Simulation summary

transition-state theory on rev-vdW-DF2//r2SCAN+rVV10 (no better than guessing on published processes) gives the initial uptake of (tert-butylimido)tris(dimethylamido)tantalum after the inhibitor aniline (100 Pa; a layer with a one-molecule gap in each cell wherever it stays) on clean Ru(0001) surface versus an a-SiO₂ surface with 4.1 OH groups per nm² (precursor at 10 Pa) (remark: this method missed its lab check on sticking probabilities; first steps on ideal surfaces, not a film's selectivity; one patch of a glass that a learned potential made; the slab has a lower form; this approach missed its lab check on selectivity; uptake on Ru(0001) may be too high) a log10 of the ratio of the uptake rate on Ru(0001) to that on SiO₂ at 150 °C of 0.0.